HfTiO4 (No. 12) by DFT (PBE) => lattice constant a 10.91 Å, lattice constant b 3.914 Å, lattice constant c 7.812 Å, density 6.192 g/cm³, mean distance to the nearest neighbour 1.979 Å, β of the conventional cell 111.0 °; vs observed: HfTiO4 (Pbcn): density 7.21 g/cm³
LiCuGa2S4 (No. 5) by DFT (PBEsol) => lattice constant a 7.602 Å, lattice constant c 5.376 Å, density 3.723 g/cm³, mean distance to the nearest neighbour 2.294 Å
Sc4In2AlN7 (No. 160) by DFT (PBE) => lattice constant a 3.203 Å, lattice constant c 54.52 Å, density 5.496 g/cm³, mean distance to the nearest neighbour 2.236 Å, shortest distance from Al to its first shell of neighbours 2.150 Å, longest distance from Al to its first shell of neighbours 2.168 Å
WMoTe4 (P21/m) by PBE+D3(BJ) => lattice constant a 6.302 Å, lattice constant b 3.481 Å, lattice constant c 13.40 Å, density 8.948 g/cm³, mean distance to the nearest neighbour 2.738 Å, β of the conventional cell 93.94 °
Nb2Se5 (No. 139), P = 4 GPa by DFT (PBE) => lattice constant a 6.867 Å, lattice constant c 10.55 Å, density 3.876 g/cm³, mean distance to the nearest neighbour 2.395 Å, shortest distance from Se to its first shell of neighbours 2.324 Å, longest distance from Se to its first shell of neighbours 2.448 Å
Nb4TaN5 (P-6m2), -1% uniaxial strain along [0001] by DFT (PBEsol) => lattice constant a 2.938 Å, lattice constant c 14.16 Å, density 9.773 g/cm³, mean distance to the nearest neighbour 2.207 Å, shortest distance from N to its first shell of neighbours 2.207 Å, longest distance from N to its first shell of neighbours 2.215 Å
HfWO5 (No. 31) by DFT (PBE) => lattice constant a 3.861 Å, lattice constant b 3.947 Å, lattice constant c 13.35 Å, density 7.223 g/cm³, mean distance to the nearest neighbour 1.903 Å, shortest distance from W to its first shell of neighbours 1.780 Å
GdPd2C2 (No. 70) by PBE+U => lattice constant a 6.940 Å, lattice constant b 9.083 Å, lattice constant c 9.251 Å
CsRbTl2BrCl5 (Imm2) by DFT (PBEsol) => lattice constant a 7.739 Å, lattice constant b 7.888 Å, lattice constant c 11.36 Å, density 4.234 g/cm³, mean distance to the nearest neighbour 2.839 Å
CaCu5-type LaCo5 (P6/mmm), -2% biaxial strain in the (0001) plane by DFT (PBE) => lattice constant a 4.935 Å, lattice constant c 4.033 Å, density 8.463 g/cm³, mean distance to the nearest neighbour 2.532 Å, shortest distance from Co to its first shell of neighbours 2.468 Å, longest distance from Co to its first shell of neighbours 2.469 Å; vs observed: unstrained LaCo5 (CaCu5 type, P6/mmm): a = 5.105, c = 3.996 Å, density 8 g/cm³
WMoSe2Te2 (No. 156), +1.6% [1-100] uniaxial strain by rev-vdW-DF2 => lattice constant a 3.457 Å, lattice constant c 27.04 Å, density 8.304 g/cm³, mean distance to the nearest neighbour 2.614 Å, shortest distance from Mo to its first shell of neighbours 2.556 Å, longest distance from Mo to its first shell of neighbours 2.733 Å
WMoS3O (Amm2) by r2SCAN meta-GGA => lattice constant a 3.140 Å, lattice constant b 8.315 Å, lattice constant c 7.501 Å, density 6.648 g/cm³, mean distance to the nearest neighbour 2.204 Å